Simulation summary

According to r2SCAN, an O atom (neighbours Ga at 1.84 Å (which has 4 O), Ga at 1.97 Å (5 O), In at 2.28 Å (5 O), In at 2.45 Å (6 O); 2.19 Å from the defect) at an O vacancy (charge +1; the missing O was bonded to 1 In, 1 Ga and 1 Zn; nearest metals In at 1.9 Å, Zn at 2.1 Å, Ga at 2.3 Å, In at 3.0 Å and In at 3.4 Å) in a-InGaZnO$_4$ (remark: a learned potential made the glass; it may ionize in a larger cell; this form is never the stable one in HSE06) has a site-projected s spin magnetisation (PAW sphere) of 0.012 electrons and a l = 1 projected spin population in the atom's PAW augmentation sphere of 0.062 electrons.